{"compound": "AuMg11Sr", "space_group": "C2/m", "method": "DFT-r2SCAN", "ε2^inter(0.5 eV)": 138, "ε2^inter(0.75 eV)": 69, "ε2^inter(1 eV)": 44, "ε2^inter(1.25 eV)": 34, "ε2^inter(1.5 eV)": 26, "ε2^inter(2 eV)": 15}
{"compound": "Ag3NbTe2S2", "space_group": "Cmm2", "method": "r²SCAN+rVV10", "bulk modulus B [GPa]": 26}
{"compound": "AlSi3Y4", "space_group": "Pmm2", "method": "DFT-r2SCAN", "real relative permittivity (n² − k²) at 633 nm": 6.9, "dielectric loss factor ε″ at 633 nm wavelength": 13}
{"compound": "BaCo4Sn6", "space_group": "I-42m", "method": "DFT-r2SCAN", "Co quadrupolar coupling magnitude [MHz]": 17.7, "Co NQR frequency ν_NQR (highest line) [MHz]": 3.71}
{"compound": "Cu2Zn3", "space_group": "Fdd2", "method": "DFT-r2SCAN", "average Cu Bader charge [e]": -0.17, "average Zn Bader charge [e]": 0.11}
{"compound": "Np2Se6Tl2Zr", "space_group": "C2/m", "system": "237Np Mössbauer parameters", "method": "r²SCAN+rVV10", "Np isomer shift relative to NpAl2 [mm/s]": 20}
{"compound": "Ga5In7", "space_group": "Pmm2", "method": "DFT-r2SCAN", "ε2^inter(0.5 eV)": 178, "ε2^inter(0.75 eV)": 76, "ε2^inter(1 eV)": 50, "ε2^inter(1.25 eV)": 47, "ε2^inter(1.5 eV)": 35, "ε2^inter(2 eV)": 15}
{"compound": "In2AlCrS6", "space_group": "C2/c", "method": "DFT-r2SCAN", "hole eff. mass (3° from a) [mₑ]": 0.81, "mh* along b [mₑ]": 1.1, "valence-band hole effective mass at an angle of 3° to the reciprocal axis c* [mₑ]": 4.6}
{"compound": "H6Na2Si", "space_group": "Fm-3m", "method": "DFT-r2SCAN", "Si 3p orbital occupancy per atom": 2.8, "centroid of the occupied Si 3p PDOS (E_VBM = 0) [eV]": -4.57, "H 1s orbital occupancy per atom": 1.3, "centroid of the occupied H 1s PDOS (E_VBM = 0) [eV]": -3.10}
{"compound": "BiCl6MgNa", "space_group": "P-31c", "method": "r²SCAN+rVV10", "calculated direct gap Eg^dir [eV]": 4.45, "calculated band-gap energy (incl. SOC) [eV]": 3.36}
{"compound": "CeTcIrSi2", "space_group": "I-4m2", "method": "DFT-r2SCAN", "ħω_p [eV]": 2.77, "√⟨v_F²⟩ [×10⁵ m/s]": 2.66, "product of resistivity and mean free path [×10⁻¹⁶ Ω m²]": 20.1, "smallest principal plasma frequency [eV]": 2.28, "maximum plasma frequency [eV]": 3.55, "ρλ along the most favorable axis [×10⁻¹⁶ Ω m²]": 14.2}
{"compound": "F3KSr", "space_group": "Pnma", "method": "r²SCAN + spin-orbit coupling", "VB spin splitting [meV]": 0.00, "linear-in-k valence-band spin-splitting parameter [eV Å]": 0.00, "spin splitting of the conduction band [meV]": 0.00, "conduction-band spin-splitting coefficient α [eV Å]": 0.00}
{"compound": "PdPt2Sc5", "space_group": "Pbam", "method": "DFT-r2SCAN", "optical absorption per unit volume of a small spherical particle in water between 400 and 700 nm [μm²/μm³]": 20, "optical absorption per unit volume of a small spherical particle in water between 700 and 1350 nm [μm²/μm³]": 5.8}
{"compound": "B2 MoTa", "method": "DFT-r2SCAN", "calculated Eg [eV]": 0.00}
{"compound": "BHf2InTi", "space_group": "P4/mmm", "method": "DFT-r2SCAN", "Fermi-level DOS projected onto Hf 5d orbitals (per eV per Hf atom)": 0.17, "Fermi-level DOS projected onto Ti 3d orbitals (per eV per Ti atom)": 0.35, "Fermi-level DOS projected onto In 5s orbitals (per eV per In atom)": 0.00, "Fermi-level DOS projected onto In 5p orbitals (per eV per In atom)": 0.009, "Fermi-level DOS projected onto B 2p orbitals (per eV per B atom)": 0.023}
{"compound": "Al2Th3", "space_group": "P4/mbm", "method": "DFT-r2SCAN", "width of the photon-energy range with hyperbolic dispersion [eV]": 0.00, "mean interband ε″ (800–2500 nm)": 60}